Simulation summary

tantalum vanadium oxide (Ta9VO25) (I-4), N replacing O, Wyckoff position 8g (0.06, 0.43, 0.49); r2SCAN with HSE06 band edges (remark: further charges may be stable); ε(1-/3+) − E_v 1.89 eV; E_c − ε(1-/3+) 2.16 eV
ordered CuBSe0.5S1.5 (C2), Cu vacancy; DFT-HSE06; acceptor ionization energy (1-/0) 0.09 eV; E_c − ε(1-/0) 2.48 eV
ordered BeGe0.5Si0.5P2 (I-4), As replacing Si; DD-RSH-CAM; ε(0/1+) − E_v 1.53 eV; donor ionization energy (0/1+) 0.15 eV
zinc oxide (ZnO), Zn vacancy paired with N replacing O; DFT-r2SCAN (remark: N_O–v_Zn(+3) can rearrange into a lower defect; N_O–v_Zn can rearrange into a lower defect); ε(1+/3+) − E_v 0.17 eV
clinopyroxene ZnSiO3 (C2/c), O vacancy, site 8f at 0.12 0.09 0.64; DD-RSH-CAM (remark: further charges may be stable; From another starting structure this defect rearranged the whole cell, so a lower form exists, its energies are upper limits, and its levels may be wrong); ε(0/2+) − E_v 4.90 eV; E_c − ε(0/2+) 2.93 eV
ordered ZnSe0.25S0.75 (P-43m), Se vacancy; DD-RSH-CAM; ε(0/2+) − E_v 1.78 eV; E_c − ε(0/2+) 1.96 eV; acceptor ionization energy (1-/0) 3.34 eV; E_c − ε(1-/0) 0.41 eV; ε(2-/1-) − E_v 3.50 eV; E_c − ε(2-/1-) 0.25 eV
alpha-FeP4, O replacing P, 4e Wyckoff site, (x, y, z) = (0.35, 0.11, 0.15); r2SCAN with HSE06 band edges; ε(0/1+) − E_v 1.10 eV; donor ionization energy (0/1+) 0.94 eV; acceptor ionization energy (1-/0) 1.65 eV; E_c − ε(1-/0) 0.40 eV
LaBi3Te6 (P21/m), Te on Bi's site, site 2e at 0.96 0.25 0.7; DFT-HSE06 (remark: further charges may be stable); ε(1-/1+) − E_v 0.61 eV; E_c − ε(1-/1+) 0.52 eV
ordered MgTe0.5Se0.5 (Cm), F replacing Te, 2a site at (0.43, 0, 0.8); DD-RSH-CAM; ε(0/1+) − E_v 2.95 eV; donor ionization energy (0/1+) 0.80 eV; acceptor ionization energy (1-/0) 2.96 eV; E_c − ε(1-/0) 0.79 eV
Zr2CaTeO8 (Cmmm), Li replacing Ca; r2SCAN with HSE06 band edges; acceptor ionization energy (1-/0) 0.82 eV; E_c − ε(1-/0) 3.12 eV
cubic BaF2 (Fm-3m), Mn replacing Ba; DD-RSH-CAM (remark: further charges may be stable); ε(2+/3+) − E_v 1.79 eV; E_c − ε(2+/3+) 10.67 eV; ε(1+/2+) − E_v 3.66 eV; E_c − ε(1+/2+) 8.80 eV; ε(0/1+) − E_v 5.46 eV; donor ionization energy (0/1+) 7.00 eV
Hg2P2O7·2H2O (P-1), C replacing O, Wyckoff site 2i, x = 0.16, y = 0.76, z = 0.02; r2SCAN with HSE06 band edges; ε(1+/2+) − E_v 1.69 eV; E_c − ε(1+/2+) 2.08 eV; ε(0/1+) − E_v 1.76 eV; donor ionization energy (0/1+) 2.02 eV; ε(2-/0) − E_v 2.59 eV; E_c − ε(2-/0) 1.19 eV
K2GeAs2 (Ibam), interstitial K; r2SCAN+rVV10 with HSE06 band edges; ε(0/1+) − E_v 1.41 eV; donor ionization energy (0/1+) 0.16 eV
orthorhombic GeS (Pnma), Ga on Ge's site; DD-RSH-CAM; ε(0/1+) − E_v 0.49 eV; donor ionization energy (0/1+) 1.15 eV; acceptor ionization energy (1-/0) 0.74 eV; E_c − ε(1-/0) 0.91 eV
monoclinic ZrO2, Ca replacing Zr paired with C replacing O; DFT-HSE06; ε(2-/1-) − E_v 3.63 eV; E_c − ε(2-/1-) 1.57 eV; ε(4-/2-) − E_v 3.72 eV; E_c − ε(4-/2-) 1.49 eV
strontium magnesium hydride (Sr2MgH6) (P-3m1), Li replacing Sr; DFT-HSE06; ε(1-/1+) − E_v 1.38 eV; E_c − ε(1-/1+) 2.34 eV